First-principles data

Task: estimate the HISS result for SrAg₂Te₂(112̄0) surface [P3̄m1] (slab thickness = 6.9 Å).
Answer: CBM depth below vacuum 2.8 eV

Task: estimate the DFT-PBEsol result for SrAc₂S₂H₄(100) surface [I4/mmm] (slab thickness = 6.2 Å).
Answer: CBM depth below vacuum 2.9 eV

Task: estimate the r²SCAN+D3(BJ)-ATM result for the (110) surface of Bi2SeO6 [Ccce] (10.7 Å film).
Answer: CBM depth below vacuum 3.6 eV

Task: estimate the DFT-r2SCAN result for a Se atom occupying a S lattice site (3-fold site) in a sheet of Sc₂S₃ (site fraction 1/21).
Answer: CBM depth below vacuum 5.0 eV

Q: What does sX-LDA give for the (010) surface of MgZnS2 [Pmc21] (20.3 Å film)?
A: The CBM depth below vacuum is 3.5 eV.

Task: estimate the DFT-HSE06 result for the (110) surface of CsAu2P [Cmcm] (8.7 Å film).
Answer: CBM depth below vacuum 2.5 eV

Task: estimate the DFT-HSE06 result for Al₅P₄As(010) surface [Cm] (slab thickness = 5.8 Å).
Answer: CBM depth below vacuum 5.0 eV

Q: What does DFT-HSE06 give for RbLiZnO₂(100) surface [I4̄m2] (slab thickness = 3.5 Å)?
A: The CBM depth below vacuum is 1.7 eV.